Simulation summary

Calculations on the reaction HfCp(NMe2)3 → Hf(C5H5)(NMe2)2* + NMe2* (HfCp(NMe2)3 = (cyclopentadienyl)tris(dimethylamido)hafnium) at a full inhibitor layer of ethanethiol (bound by EtSH → C2H5S* + ½ H2; 6.1 per nm²) on pristine W(110) (10 Pa gas pressure, 1.48 nm² cell) with transition-state theory on optB88-vdW//r2SCAN+rVV10 (remark: not checked against measurements; from a constrained structure, not a true saddle; the final products' energy is unknown; with estimated vibrations) yield a log10(r_net / s⁻¹) per site at 150 °C, competing reactions neglected of -68.1, a log10(r_net / s⁻¹) per site at 250 °C, competing reactions neglected of -56.5 and a log10(r_net / s⁻¹) per site at 350 °C, competing reactions neglected of -48.5.

Calculations on the reaction C4H4N* + H2 → pyrrole + H* at a full inhibitor layer of pyrrole (bound by pyrrole + OH* → C4H4N* + H2O; 2.7 per nm²) on a-Al2O3 with an OH site density of 7.2 sites/nm² (10 Pa gas pressure, 1.11 nm² cell) with transition-state theory on rev-vdW-DF2//r2SCAN+rVV10 (remark: r2SCAN+rVV10 missed its lab check on layers' densities and losses; a higher saddle may lie on the way; one patch of a glass that a learned potential made; the slab has a lower form) yield a log10(r_net / s⁻¹) per site at 150 °C, competing reactions neglected of -18.4, a log10(r_net / s⁻¹) per site at 250 °C, competing reactions neglected of -14.4, a log10(r_net / s⁻¹) per site at 350 °C, competing reactions neglected of -11.7 and a log10(r_net / s⁻¹) per site at 450 °C, competing reactions neglected of -9.8.

Calculations on the reaction [C3H6Cl2Si]H* + RuO4 → [C3H6Cl2Si]ORuO2(OH)* at a full inhibitor layer of trichloro(propyl)silane (bound by Si(nPr)Cl3 + H* → SiC3H7Cl2* + HCl; 2.6 per nm²), less one molecule per cell, on non-crystalline Si3N4 with 4.3 surface NH2 and 4.3 surface NH per square nanometer (10 Pa gas pressure, 1.16 nm² cell) with transition-state theory on optB88-vdW//r2SCAN+rVV10 (remark: not checked against measurements; from a constrained structure, not a true saddle; its edge-sharing tetrahedra may be unusually reactive; one patch of a glass that a learned potential made; the product can fall back, so it assumes a further step that takes 1 s; the slab has a lower form; with estimated vibrations) yield a log10(r_net / s⁻¹) per site at 150 °C, competing reactions neglected of -5.4, a log10(r_net / s⁻¹) per site at 250 °C, competing reactions neglected of -5.2 and a log10(r_net / s⁻¹) per site at 350 °C, competing reactions neglected of -6.5.

Calculations on the reaction Mo(CO)6 → Mo(CO)6* (between the inhibitors) at a full inhibitor layer of butylamine (bound by BuNH2 → C4H10N* + ½ H2; 5.9 per nm²), less one molecule per cell, on pristine Mo(110) (10 Pa gas pressure, 1.54 nm² cell) with transition-state theory on optB88-vdW//r2SCAN+rVV10 (remark: not checked against measurements; from a constrained structure, not a true saddle; its electronic state is in doubt; the top may be a constrained point on the way into the layer; with estimated vibrations) yield a log10(r_net / s⁻¹) per site at 150 °C, competing reactions neglected of -15.7, a log10(r_net / s⁻¹) per site at 250 °C, competing reactions neglected of -13.3 and a log10(r_net / s⁻¹) per site at 350 °C, competing reactions neglected of -11.6.